Simulation summary

At the PBE level, an AlScO₃(112̄0) slab (R3c) (7.6 Å thick layer) shows an E_vac − E_VBM of 6.60 eV.
According to PBE, an ordered In₀.₅Ga₀.₅N(112̄0) slab (P3m1) (5.1 Å thick layer) has a mean NN distance of 1.960 Å, a vertical distance between the film's topmost and bottommost nuclei of 3.656 Å and a smallest interatomic separation of 1.864 Å.
At the PBEsol level, neutral interstitial La (Laᵢ) in MnLa₂Sb₄ (P4̄m2) (28-atom supercell) shows a DOS within ~0.4 eV of EF of 0.522 states/eV per atom, a total spin moment per cell of 0.001 μB and a max. atomic spin moment ms of 3.226 μB.
According to PBEsol, a SiO₂(100) slab (I4₁/amd) (3.5 Å thick layer) has a theoretical band-gap energy of 4.90 eV. When bulk SiO2 (quartz, P3121) is measured, the band gap is 9.0 eV (approximate).
According to r2SCAN+D3(BJ), a substitutional Nb impurity at the Mo site (Nb_{Mo}) (next to 6 Se) in ordered MoS₀.₅Se₁.₅ (P3m1) (with 12.5% niobium) (remark: doubtful: the moment doesn't fit the electron count, so bands are partly filled on this k-mesh) has a total spin moment per cell of 0.688 μB and a max. atomic spin moment ms of 0.137 μB.
At the PET-OMat-S (machine-learned potential) level, Zn substituting for Li in Li6CoCl8 (I4/mmm) (1 in 12) shows a ΔE_sub of 2.29 eV.
According to PBEsol, a neutral Zr-on-Hf antisite (site 2 of 2) in Hf4ZrN5 (R-3m) (30-atom cell) has a DOS within ~0.4 eV of EF of 0.307 states/eV per atom.
At the SevenNet-0 (machine-learned potential) level, Ni₂FeMn (P4/mmm) shows an incompressibility of 102 GPa.
At the PBEsol level, an atomically thin sheet of SnNb₃Se₈ shows a work function φ of 5.13 eV.
At the HSE06@PBE level, an atomically thin sheet of berndtite (SnS₂) (P3̄m1) (2 monolayers) shows a conduction band minimum below the vacuum level of 4.98 eV. In experiments on SnS2 (P-3m1), the electron affinity is 4.16 eV (single crystal, 300 K, slight surface contamination, possible band bending, XPS and IPES).
At the PBEsol level, ordered Sr₀.₂₅Ca₀.₇₅O (C2/m) (remark: without LO-TO splitting) shows a highest Γ-point phonon frequency of 465 1/cm.
At the PBEsol level, the (110) surface of CdPdO2 (Pmna) (7.0 Å film) shows an E_vac − E_VBM of 5.22 eV.
At the LDA level, the (11-20) surface of BaTlSiH (P3m1) (9.0 Å film) shows an E_vac − E_VBM of 3.95 eV.
At the r2SCAN level, a neutral interstitial F atom (Fᵢ) in ordered Cd₀.₅Hg₀.₅S (R3m) (28-atom supercell) shows a maximum host-atom displacement Δr_max of 0.218 Å.
According to PBEsol, Se substituting for S in galena (PbS) (Fm-3m) (1 in 16) (remark: doubtful: it includes the strain energy of another functional's geometry) has a ΔE_sub of 0.25 eV.
At the PBEsol level, FeSi-type SnRh shows an enthalpy of formation of -0.51 eV atom⁻¹.